According to LC-ωPBE-D3(BJ)/SMD//B3LYP-D4, the Si-N cleavage reaction in the SiN_x wet etch by aqueous H<sub>3</sub>PO<sub>4</sub> (model cluster Si(NH<sub>2</sub>)<sub>2</sub>F-NHSiH<sub>3</sub>) (no further explicit waters, etchant at 1 mol/L, associative path) (remark: this method missed its lab check) has a Gibbs energy of the product complex relative to the separated reactants (25 °C) of -69.9 kJ/mol. At the ωB97M-V/SMD//B3LYP-D4 level, the reaction Si(OH)<sub>3</sub>-SiH<sub>3</sub> + OH⁻ (Si-Si cleavage, aqueous, Si cluster model) (6 further explicit waters, etchant at 1 mol/L, associative path) (remark: this method missed its lab check) shows a Gibbs energy of the reactant complex relative to the separated reactants (25 °C) of -22.5 kJ/mol, a Gibbs energy of the first transition state relative to the separated reactants (Si-O forms and H transfer, 25 °C) of 32.8 kJ/mol, a Gibbs energy of the first intermediate relative to the separated reactants (adduct, 25 °C) of 10.6 kJ/mol, a Gibbs energy of the second transition state relative to the separated reactants (Si-Si breaks, 25 °C) of 13.2 kJ/mol, a Gibbs energy of the second intermediate relative to the separated reactants (with the bond broken and a new group on the center, 25 °C) of -28.4 kJ/mol and a Gibbs energy of the third transition state relative to the separated reactants (H transfer, 25 °C) of -19.4 kJ/mol.